{"compound": "Zn2SnSe4", "space_group": "I-4", "system": "Li on Zn's site, site 2a at 0 0 0", "method": "r²SCAN+rVV10 with HSE06 band edges", "ε(0/-) − Ev [eV]": 0.07, "Ec − ε(0/-) [eV]": 1.70}